First-principles data

TaNb3VN5 (#8), -3.6% biaxial strain in the (001) plane, other dimensions held | PBEsol | mean density of states in a window of roughly ±0.2 eV centred on EF: 0.135 states/eV per atom | E(ε) − E(0): 77.49 meV atom⁻¹ | mean in-plane normal stress in the tension-positive convention: -36.47 GPa
ZnSiN2 (R3m) | GW (G0W0@PBEsol) | calculated smallest direct gap: 2.014 eV